Computed values

## GeO2 layer on the (001) surface of germanium, Ge atom (bonded to 1 H at 1.53 Å and 3 Ge at 2.40 to 2.46 Å; 0.9 Å into the Ge from the interface) in a stack
HSE06 results
remark: one small model of the interface
net charge on Ge from ground-state IAO population analysis: 0.02 e